{"compound": "GaAs(100)-(2×2), ending in As-S pairs", "system": "recoil ejection of Ga from the surface, one trajectory following a 9.38 eV push of Ga directly away from the surface along its normal, 3 Ga-As and 1 Ga-S bonds holding it, 1.50 Å beneath the uppermost atom, 1.28 nm² cell at 0 K", "method": "r2SCAN molecular dynamics", "kinetic energy of the Ga along the normal (at 94.31 fs) [eV]": 3.44, "kinetic energy of the Ga along the normal (at 111.55 fs) [eV]": 2.92, "kinetic energy of the Ga along the normal (at 130.16 fs) [eV]": 2.40, "kinetic energy of the Ga along the normal (at 150.33 fs) [eV]": 1.93, "kinetic energy of the Ga along the normal (at 172.22 fs) [eV]": 1.54, "kinetic energy of the Ga along the normal (at 195.6 fs) [eV]": 1.31}